Simulation summary

At the r²SCAN level, Sr$_3$Zn$_2$Ga$_4$ intermetallic in C2/m shows a single-crystal elastic constant C11 of 71.5 GPa, a single-crystal elastic constant C12 of 34.6 GPa, a single-crystal elastic constant C13 of 22.0 GPa, a single-crystal elastic constant C22 of 85.1 GPa, a single-crystal elastic constant C23 of 30.8 GPa and a single-crystal elastic constant C33 of 81.9 GPa.

According to r²SCAN, V5W6Mo in Immm has a reflectance (λ = 450 nm) of 56 %, a reflectance (λ = 550 nm) of 56 %, a reflectance (λ = 633 nm) of 57 % and a reflectance (λ = 650 nm) of 57 %.

At the r²SCAN level, the scandium zirconium sulfide ScZr$_4$S$_8$ in R$\bar{3}$m shows a reflectance (λ = 450 nm) of 37 %, a reflectance (λ = 550 nm) of 23 %, a reflectance (λ = 633 nm) of 16 % and a reflectance (λ = 650 nm) of 16 %.

At the r²SCAN level, KBC4N4 in I41/a shows a N 2p electron count per atom (filled states) of 3.5 and a barycentre of the filled part of the N 2p band referenced to the valence band edge E$_v$ of -0.89 eV.

At the HSE06 level, NaPbCuF6 in P312 shows a calculated energy gap of 2.3 eV.

At the r²SCAN level, the scandium hafnium zirconium phosphide ScHfZr$_2$P$_4$ in P2/m shows an unscreened Drude ħω_p of 5.38 eV, a lowest unscreened intraband plasma energy over electric-field directions of 5.17 eV, a lowest plasmon frequency of 18.83 eV, an absorptance averaged over the solar spectrum in the opaque limit of 45 %, a T$_{lum}$ (film thickness 10 nm) of 44 % and a width of the hyperbolic frequency range of 0.00 eV.

At the r²SCAN+rVV10 level, AuAsTe$_2$ in P4/mmm shows an imaginary dielectric function ε$_2$ (interband only) at 3 eV of 9.1 and an imaginary dielectric function ε$_2$ (interband only) at 5 eV of 3.3.

At the r²SCAN+rVV10 level, SrPdBi$_2$ intermetallic in P4/nmm shows a T$_{lum}$ (film thickness 10 nm) of 54 %, a width of the hyperbolic frequency range of 0.00 eV and an average interband ε₂ between 800 and 2500 nm of 27.

At the r²SCAN level, SrNi$_5$Sn$_2$ intermetallic in Immm shows an imaginary dielectric function ε$_2$ (interband only) at 3 eV of 9.2 and an imaginary dielectric function ε$_2$ (interband only) at 5 eV of 6.3.

According to r²SCAN, Ga$_2$ZnPdIr$_2$Zr$_3$ in Amm2 has a shear elastic modulus of 59.7 GPa, a Young modulus of 160 GPa, a Poisson ratio of 0.34, a crystallographic density D$_x$ of 10.4 g/cm3, a modulus of hydrostatic compression of 160 GPa and a universal anisotropic index of 1.5.

At the r²SCAN level, Mn3Rh4Ge in I4/mmm shows a closest Mn–Rh contact distance of 2.60 Å and a closest Rh–Ge contact distance of 2.60 Å.

At the r²SCAN level, the strontium scandium fluoride SrSc$_2$F$_8$ in C2/m shows a conduction-band effective mass at 22° from the c axis of 2.5 m_e and an electron mass 2° off the [101] direction of 6.9 m_e.

According to r²SCAN, Sc$_2$Rh$_4$ZnIn intermetallic in R$\bar{3}$m has a magnitude of e²qQ/h at the Zn site of 1.90 MHz, a highest pure quadrupole resonance frequency of zinc of 0.569 MHz, an electric field gradient V$_{zz}$ at In of 1.55 ×10²¹ V/m², an EFG asymmetry (In) of 0.00, a magnitude of e²qQ/h at the In site of 29.0 MHz and a highest pure quadrupole resonance frequency of indium of 4.83 MHz.

At the r²SCAN+rVV10 level, C12H10N10Zn in P-1 shows an electric field gradient V$_{zz}$ at Zn of -1.08 ×10²¹ V/m², an EFG asymmetry (Zn) of 0.85, a magnitude of e²qQ/h at the Zn site of 3.19 MHz and a highest pure quadrupole resonance frequency of zinc of 0.865 MHz.

According to r²SCAN with spin–orbit coupling, C$_{26}$H$_{34}$O$_8$ in P1 has a valence-band spin-splitting energy of 0.00 meV and a conduction band spin-splitting energy of 0.00 meV.

According to r²SCAN, the yttrium cobalt zinc germanide YCo$_2$ZnGe$_2$ in P$\bar{3}$m1 has a net magnetic moment μ of 0.0 μB per atom.

According to r²SCAN, Bi$_2$O$_5$S in P1 has a linear pressure coefficient of E$_g$ of -18.3 meV/GPa, a calculated hydrostatic deformation potential of the gap (dE_g/dlnV) of 0.87 eV, a calculated rate of change of the minimum vertical gap with the natural logarithm of volume of -2.62 eV and a modulus of hydrostatic compression of 47.4 GPa.

At the r²SCAN level, SmAsO$_4$ (samarium orthoarsenate) in I4$_1$/amd shows an energy spacing of the two uppermost valence bands of 0.00 eV.

According to r²SCAN, the terbium nickel boride Tb$_3$Ni$_{13}$B$_2$ in P6/mmm has a highest spin magnetic moment μ$_{spin}$ in any atom-centred sphere with 4f moments left out of 0.49 μB.

At the r²SCAN level, ScZr$_2$Ti$_2$ intermetallic in P4/mbm shows a volume per atom of 21 Å3/atom.

At the r²SCAN level, Y$_5$GeSe$_4$ in Immm shows an E$_f$ of -1.9 eV per atom.

At the r²SCAN+rVV10 level, C$_{14}$H$_{12}$BF$_2$NO$_2$ in Cc shows an average net Bader charge per C atom of 0.17 e, an average net Bader charge per H atom of 0.08 e, an average net Bader charge per B atom of 2.45 e, an average net Bader charge per O atom of -1.27 e, an average net Bader charge per N atom of -1.53 e and an average net Bader charge per F atom of -0.86 e.

According to r²SCAN, La$_6$Co$_3$In intermetallic in P2$_1$/m has a mean La Bader volume of 27.8 Å³, a mean Co Bader volume of 25.5 Å³ and a mean In Bader volume of 42.3 Å³.

According to r²SCAN, the calcium gold germanide CaAu$_{11}$Ge in C2/m has a reflectance (λ = 450 nm) of 51 %, a reflectance (λ = 550 nm) of 64 %, a reflectance (λ = 633 nm) of 68 % and a reflectance (λ = 650 nm) of 69 %.

At the r²SCAN+rVV10 level, C$_{14}$H$_{13}$N$_2$O$_6$V in P$\bar{1}$ shows a C 2p electron count per atom (filled states) of 2.6, a barycentre of the filled part of the C 2p band referenced to the valence band edge E$_v$ of -5.46 eV, an O 2p electron count per atom (filled states) of 4.4 and a barycentre of the filled part of the O 2p band referenced to the valence band edge E$_v$ of -4.71 eV.

At the r²SCAN level, CaB$_9$N in R$\bar{3}$m shows a volume per atom of 8 Å3/atom.

At the r²SCAN level, Sr3OS2 in C2/c shows an average net Bader charge per Sr atom of 1.52 e, an average net Bader charge per O atom of -1.54 e and an average net Bader charge per S atom of -1.51 e.

According to r²SCAN, the barium zirconium nitride BaZr$_4$N$_6$ in Cmcm has an electric field gradient V$_{zz}$ at Ba of -13.1 ×10²¹ V/m², an EFG asymmetry (Ba) of 0.42, a magnitude of e²qQ/h at the Ba site of 74.6 MHz and a highest pure quadrupole resonance frequency of barium of 38.4 MHz.

At the r²SCAN+rVV10 level, C$_{10}$H$_8$Br$_2$N$_2$Zn in P$\bar{1}$ shows a closest H–C contact distance of 1.08 Å, a closest N–C contact distance of 1.33 Å, a closest N–Zn contact distance of 2.05 Å and a closest Zn–Br contact distance of 2.35 Å.

According to r²SCAN, NbMn$_3$Pt$_{12}$ intermetallic in P4/mmm has a volume per atom of 15 Å3/atom.

According to r²SCAN, the yttrium titanium oxide Y$_2$Ti$_4$O$_{11}$ in C2/c has a mean Y Bader volume of 12.4 Å³, a mean Ti Bader volume of 7.0 Å³ and a mean O Bader volume of 13.2 Å³.

At the r²SCAN level, Ni$_6$Sr$_3$Sb$_4$P$_2$ in Immm shows a free-carrier plasma frequency of 3.14 eV, a v$_F$,rms of 3.26 ×10⁵ m/s, a resistivity–mean free path product (ρλ) of 18.4 ×10⁻¹⁶ Ω m², a plasma frequency along the direction where it is lowest of 1.85 eV, a ħω_p (max) of 3.63 eV and a resistivity scaling figure of merit ρλ for the best axis of 14.2 ×10⁻¹⁶ Ω m².